DFT results

compound & symmetry & case & expt. & theory & result \\
\hline
3C-silicon carbide & - & ε$_{biax}$ = +2% in the (001) plane, all other strains zero & unstrained SiC (3C, F-43m): band gap 2.4 eV (300 K) & HSE06@PBE & calculated bandgap 2.08 eV \\
CaKCO$_{3}$F & P$\bar{6}$m2 & with the lattice vectors of KSrCO$_{3}$F & - & PBE & mean nearest-neighbour (NN) spacing 1.850 Å; mean distance d$_{avg}$ of the 8 nearest atoms from the Ca site 2.601 Å \\
CdSnSeTe & Ima2 & - & - & SevenNet-0 (machine-learned potential) & lowest zone-center optical phonon frequency (negative if imaginary) -32.29 cm⁻¹ \\
Ta$_{3}$Nb$_{2}$C$_{5}$ & R3m & - & - & PBEsol & DOS within ~0.2 eV of E$_{F}$ 0.439 states/eV per atom \\